First-principles data

gaseous Co(CO)2(NO)(CNMe)⁻, doublet, anion of: dicarbonyl(methyl isocyanide)(nitrosyl)cobalt by ωB97X-D3(BJ) -> zero-point energy 1.872 eV